Simulation summary

compound	symmetry	case	method	result
La₃O	#182	-	SevenNet-l3i5 (machine-learned potential)	volume 27.7 Å³/atom
Cl	#61	-	HSE06+BSE	binding energy of the lowest direct exciton 3.285 eV; energy of the lowest bright exciton 3.143 eV
AsS2	C2/m	-	TPSS	computed smallest direct gap 1.623 eV
IrTe₆I₃	#167	-	DFT-LDA	volume 32.4 Å³/atom
CdHgZn₄Se₆	#156	-	B1WC	computed band gap 1.09 eV
SrIn₂SnO₆	#148	-	DFT (PBEsol)	shear modulus (Hill average) 48.59 GPa; Young's modulus (Hill average) 124.2 GPa; elastic constant C11 225.7 GPa; elastic constant C12 84.98 GPa; elastic constant C13 40.49 GPa
CF3I	Cmce	at 0.5 GPa	HISS	computed smallest direct gap 5.208 eV; hole mass (harmonic mean over directions) 1.610 m_e
La₃Pt₃InGaSn	#6	-4.5% biaxial strain in the (100) plane	MS1	density of states within about 0.2 eV of the Fermi level 0.526 states/eV per atom
Al₃Sb₂Se	#71	-	SG4	formation energy -0.16 eV/atom
InAl3P4	Amm2	+2% biaxial strain in the (100) plane	DFT (PBEsol)	lowest optical phonon at the zone centre (negative if imaginary) 69.94 cm⁻¹
NbMo₃SSe₇	#6	-	r²SCAN+D3(BJ)	computed band gap 0.00 eV
Hf₆ZnBi₂	#189	-	DFT (PBEsol)	formation energy -0.23 eV/atom